Calculated properties

When lattice diffusion of W in W is calculated with GGA-PBEsol (remark: the same calculation in r2SCAN missed its lab check), the migration barrier of the W vacancy is 1.76 eV.